Computed values

crystal & symmetry & functional & result \\
\hline
La6WO12 & R-3 & PET-OMAD-S (machine-learned potential) & V/N 16 Å³/atom \\
RuLu & Pm-3m & DFT-PBEsol & intrinsic resistivity at 300 K 9 μΩ·cm \\